Computed values

We ran r2SCAN+rVV10 on the (11-23) surface of rhombohedral Be17Zr2 (R-3m) and found that its surface energy σ is 3.0 J/m².

When hexagonal I2Mo3Te6Zr (P63/mmc) is calculated with r2SCAN+rVV10, the magnetic moment is 0.0 μ_B/atom.

When Tl3In5S8 (Cc) is calculated with the study of doping limits (r2SCAN, against HSE06's band edges), the n-type dopability limit below the conduction-band minimum (CBM) is 0.74 eV.

When Li on Mg's site in MgCdTe2 (I-42d) is calculated with r2SCAN+rVV10, against HSE06's band edges, the dopant acceptor ionization energy E_A − E_V is 0.36 eV and the distance of the deepest charge transition level from the closer band edge is 0.36 eV.

We ran r2SCAN on cubic Ba2O6TaTi (Fm-3m) and found that its average volume per atom is 13 Å³/atom.

When monoclinic Cd4InLi8SbSn2Te16 (Pm) is calculated with r2SCAN+rVV10, the shear modulus G is 10 GPa and the Young's modulus is 26 GPa.

When hexagonal CoPZr (P-62m) is calculated with r2SCAN, the average volume per atom is 14 Å³/atom.

We ran r2SCAN+U on monoclinic Li2MnO5Sc2 (C2/m) and found that its bulk elastic modulus is 133 GPa.

We ran r2SCAN+U+rVV10 on rhombohedral Ag2MnO6Te (R3) and found that its magnetic moment is 0.3 μ_B/atom.

We ran r2SCAN on rhombohedral Ba2BiO6Sb (R-3) and found that its magnetic moment is 0.0 μ_B/atom.

We ran G0W0@r2SCAN, with the vacuum from r2SCAN on the (001) surface of monoclinic BaCs2O8Rb2SrTh2 (P2) (remark: about 1.6 eV more on a face of like energy) and found that its EA (G0W0) is -2.20 eV and its ionisation potential of the most stable crystal face from one-shot GW is 2.88 eV.

When the (21-31) surface of rhombohedral Co3MnSiV (R3m) is calculated with r2SCAN, the surface energy σ is 2.4 J/m².

We ran r2SCANh on rhombohedral Ca2PdSe (R-3m) and found that its calculated VBM–CBM gap is 0.8 eV.

We ran r2SCAN+rVV10 on tetragonal AgMgPS4 (I-4) and found that its average volume per atom is 21 Å³/atom.

When the (107) surface of tetragonal VW4 (I4/mmm) is calculated with r2SCAN, the workfunction is 4.5 eV.

We ran r2SCAN on ScHf2N (C2221) and found that its magnetic moment is 0.0 μ_B/atom.

When the (210) surface of orthorhombic Cl5OTe7W (Pcca) is calculated with r2SCAN+rVV10, the surface energy σ is 0.2 J/m².

We ran G0W0@r2SCAN (with r2SCAN's spin-orbit coupling added) on monoclinic Al3Te6Y (P2/m) and found that its calculated lowest direct G₀W₀ quasiparticle gap including SOC is 1.89 eV and its calculated G0W0+SOC direct–fundamental gap difference is 0.00 eV.

When BaPuO3 (Pnma) is calculated with r2SCAN+rVV10, the bulk elastic modulus is 129 GPa.

We ran r2SCAN+rVV10 on rhombohedral H3InKS3 (R-3) and found that its magnetic moment is 0.0 μ_B/atom.

When hexagonal Al3Mo8N16 (P63/mmc) is calculated with r2SCAN, the ρ_calc is 6.96 g/cm³, the ΔE vs. competing phases is 66 meV per atom, the atomization energy per atom is 5.59 eV per atom and the electronic density of states at the Fermi level N(E_F) is 0.23 per eV per atom.

When monoclinic Hf2O6Zr (P21/c) is calculated with r2SCAN, the ρ_calc is 8.64 g/cm³, the ΔE vs. competing phases is 0 meV per atom and the atomization energy per atom is 7.72 eV per atom.

We ran r2SCAN+rVV10 on monoclinic CrO56S7Te16 (Pm) and found that its ρ_calc is 4.67 g/cm³, its ΔE vs. competing phases is 12 meV per atom and its atomization energy per atom is 4.07 eV per atom.

When the (10-14) surface of rhombohedral Cu3LaS3 (R-3c) is calculated with r2SCAN+rVV10, the valence band maximum below the vacuum level is 4.6 eV.